First-principles data

1. B4N3P (space group P-43m): PBEsol K0 289 GPa
2. Co3Mn3Pd (space group R3): PET-OMat-S (machine-learned potential) K0 45 GPa
3. InGaPAs (space group R3m), on the lattice of InGaPSb: PET-OMat-S (machine-learned potential) K0 32 GPa
4. β-MgCl2 (space group P-3m1): r2SCAN+D4 K0 23 GPa
5. Be2MgP2 (space group P-3m1): rSCAN K0 95 GPa
6. NaCl-type tin(II) sulfide: MACE-MPA-0 (machine-learned potential) K0 58 GPa [experiment: SnS (gamma): bulk modulus = 86 GPa]
7. ordered Ba0.5Ca0.5TiO3 (space group P4mm): PW91 K0 99 GPa
8. layered hexagonal aluminium nitride, relaxed from P63/mmc: r²SCAN K0 223 GPa [experiment: AlN (wurtzite, P63mc): bulk modulus = 208 GPa]
9. ordered MoSe1.5Te0.5 (space group P-3m1): PBE+D3(BJ) K0 54 GPa
10. rutile HfO2 (space group P42/mnm): SevenNet-0 (machine-learned potential) K0 195 GPa [experiment: HfO2 (PbCl2 type, Pnma): bulk modulus = 340 GPa]
11. Ca3In2P4 (space group Pnnm): SevenNet-0 (machine-learned potential) K0 53 GPa
12. ordered Cs0.75Rb0.25Cl (space group Cmmm): PET-OMat-S (machine-learned potential) K0 15 GPa